Simulation summary

DFT-r2SCAN predicts that tetragonal Ba2In4Ga3Bi (P-4m2) has a Bi 6p electron count per atom (filled states) of 3.4 and an EF-referenced center of mass of the occupied Bi 6p partial DOS of -3.34 eV.

DFT-r2SCAN gives orthorhombic ZrRhSi3 (Cmmm) an Im ε_inter at ħω = 3 eV of 15 and an Im ε_inter at ħω = 5 eV of 12.

r2SCAN+U gives orthorhombic Na2Ce2Br7 (Imm2) a mean Bader atomic volume of sodium of 10.8 Å^3, a mean Bader atomic volume of cerium of 22.6 Å^3 and a mean Bader atomic volume of bromine of 36.7 Å^3.

DFT-r2SCAN gives LiCaBO3 (Pbca) a ΔHf of -2.87 eV per atom.

DFT-r2SCAN gives hexagonal YSc2Al6 (P6/mmm) a K0 of 86 GPa.

r2SCAN+rVV10 gives rhombohedral LaHf4Se8 (R-3m) a distance between the nearest hafnium and selenium atoms of 2.64 angstrom and a distance between the nearest lanthanum and selenium atoms of 2.92 angstrom.

r2SCAN+rVV10 gives In4GaBi2 (Cmmm) a density of states at the Fermi level with spin-orbit coupling of 0.45 per eV per atom.

r2SCAN+U predicts that tetragonal Ti15TaO32 (P-4m2) has a mean Bader atomic volume of titanium of 6.9 Å^3, a mean Bader atomic volume of tantalum of 9.1 Å^3 and a mean Bader atomic volume of oxygen of 13.8 Å^3.